Simulation summary

Crystal  Space group  Case  Method  Result
MnFePtNi  Pmmm  +3% [100] uniaxial strain  TPSS  density of states within about 0.2 eV of the Fermi energy 1.057 states/eV per atom; spin polarization near the Fermi level -41.77 %; largest atomic spin magnetic moment 3.351 Bohr magnetons
WTiO4  Cmmm  ε_biax = -1.5% in the (001) plane  revPBE  density of states within about 0.2 eV of the Fermi energy 0.670 states/eV per atom; energy difference ΔE with respect to the unstrained lattice 6.187 meV atom⁻¹; mean in-plane stress σ∥ (positive = tensile) -5.611 GPa
WTa2  Fmmm  -  GGA-PBEsol  density of states within about 0.2 eV of the Fermi energy 0.912 states/eV per atom; average electron speed at the Fermi level 5.686 10⁵ m/s
rock-salt HfC  Fm-3m  ε_biax = -2.4% in the (001) plane  r2SCAN meta-GGA  density of states within about 0.2 eV of the Fermi energy 0.130 states/eV per atom